Calculated properties

Task: estimate the HSE06 with spin–orbit coupling result for holes in Ag2In2SeS3 [C2].
Answer: 900 K Seebeck coefficient when doped to 1e+18 carriers per cubic centimeter 710 μV K⁻¹, 900 K Seebeck coefficient when doped to 1e+19 carriers per cubic centimeter 513 μV K⁻¹, 900 K Seebeck coefficient when doped to 1e+20 carriers per cubic centimeter 321 μV K⁻¹ and 900 K Seebeck coefficient when doped to 1e+21 carriers per cubic centimeter 156 μV K⁻¹

Task: estimate the r2SCAN meta-GGA result for MgCaSrAs₂ [Cmc2₁] (remark: signs depend on the cell's orientation).
Answer: second-order non-linear optical coefficient d33 -10.7 pm/V, second-order non-linear optical coefficient d32 10.7 pm/V and second-order non-linear optical coefficient d31 -8.89 pm/V

Task: estimate the HSE06 with spin–orbit coupling result for CB electrons in Mo₂V₂O₁₁ [R-3m].
Answer: highest power factor normalised by the relaxation time at 300 K with a Seebeck coefficient of magnitude no less than 100 microvolts per K 8.0 ×10¹⁰ W/(m K² s)

Q: What does r²SCAN with spin–orbit coupling give for electrons in SbSiTe3 [R-3] (remark: The undoped crystal's own electrons and holes change the coefficient by 10 μV/K or more up to 10¹⁸ per cm³ at 600 K and up to 10¹⁹ at 900 K, and the second set's often at heavier doping and lower temperature too. Those values hang on the gap, and on giving electrons and holes the same relaxation time. r2SCAN usually makes a gap too narrow. HSE06 gives these bands a gap of 0.66 eV)?
A: The 600 K Seebeck coefficient when doped to 1e+18 carriers per cubic centimeter is -414 μV K⁻¹, the 600 K Seebeck coefficient when doped to 1e+19 carriers per cubic centimeter is -251 μV K⁻¹, the 600 K Seebeck coefficient when doped to 1e+20 carriers per cubic centimeter is -159 μV K⁻¹ and the 600 K Seebeck coefficient when doped to 1e+21 carriers per cubic centimeter is -74 μV K⁻¹.

Task: estimate the r2SCAN meta-GGA result for SrB₄S₇ [Pmn2₁].
Answer: convex hull distance ΔE_hull 15 meV atom⁻¹, cohesive energy (E_coh) 4.77 eV atom⁻¹ and calculated density 3.04 g/cc

Q: What does r²SCAN with spin–orbit coupling give for free holes in Ni₄TiHf₂Sb₄ [I-42m] (remark: The undoped crystal's own electrons and holes change the coefficient by 10 μV/K or more up to 10¹⁸ per cm³ at 600 K and up to 10¹⁹ at 900 K, and the second set's often at heavier doping and lower temperature too. Those values hang on the gap, and on giving electrons and holes the same relaxation time. HSE06 gives these bands a gap of 0.73 eV)?
A: The 600 K Seebeck coefficient when doped to 1e+18 carriers per cubic centimeter is 523 μV K⁻¹, the 600 K Seebeck coefficient when doped to 1e+19 carriers per cubic centimeter is 452 μV K⁻¹, the 600 K Seebeck coefficient when doped to 1e+20 carriers per cubic centimeter is 263 μV K⁻¹ and the 600 K Seebeck coefficient when doped to 1e+21 carriers per cubic centimeter is 124 μV K⁻¹.

Q: What does r²SCAN with spin–orbit coupling give for ε-HfH₂ (remark: The undoped crystal's own electrons and holes change the coefficient by 10 μV/K or more up to 10²¹ per cm³ at 300 K, up to 10²¹ at 600 K and up to 10²¹ at 900 K, and the second set's often at heavier doping and lower temperature too. Those values, of which some even have their sign reversed, hang on the overlap, and on giving electrons and holes the same relaxation time. r2SCAN can close a real gap. HSE06 gives these bands no gap)?
A: The intrinsic Seebeck coefficient at 300 K is -5 μV K⁻¹, the intrinsic Seebeck coefficient at 600 K is -10 μV K⁻¹ and the intrinsic Seebeck coefficient at 900 K is -17 μV K⁻¹.

Q: What does r2SCAN meta-GGA give for Ca2ZnAsP [Cmc21] (at 600 K)?
A: The 50% thermal conductivity accumulation frequency at 100 nm grain size is 66 cm^-1 and the 90% thermal conductivity accumulation frequency at 100 nm grain size is 173 cm^-1.

Q: What does r2SCAN meta-GGA give for calcite-type AlBO3 [R-3c]?
A: The Δa/a (%) per 1% ΔV/V is 0.26 and the percentage lattice strain Δc/c at 1% volume dilatation is 0.48.

Q: What does r2SCAN meta-GGA give for Cu₃AsS₄ [Pmn2₁]?
A: The RMS atomic displacement (Cu, a axis, 298 K) is 0.121 Å, the √⟨u_b²⟩ of Cu at 298 K is 0.118 Å, the rms vibrational amplitude of copper in the c direction at 298 K is 0.112 Å, the RMS atomic displacement (As, a axis, 298 K) is 0.085 Å, the √⟨u_b²⟩ of As at 298 K is 0.083 Å and the rms vibrational amplitude of arsenic in the c direction at 298 K is 0.079 Å.

Task: estimate the r2SCAN meta-GGA result for Y₂Ge₂O₇ [C2/m].
Answer: convex hull distance ΔE_hull 23 meV atom⁻¹, cohesive energy (E_coh) 6.09 eV atom⁻¹ and calculated density 4.66 g/cc

Task: estimate the r2SCAN meta-GGA result for Al₆Ca₄O₁₃ [I-43m].
Answer: rms vibrational amplitude of calcium along a single axis at T = 298 K 0.092 Å, rms vibrational amplitude of aluminum along a single axis at T = 298 K 0.079 Å and rms vibrational amplitude of oxygen along a single axis at T = 298 K 0.101 Å